First-principles data

We ran r²SCAN on beta-Li$_{2}$BeSiO$_{4}$ and found that its polaron effective mass m$_{p}$* (holes) is 18 m0.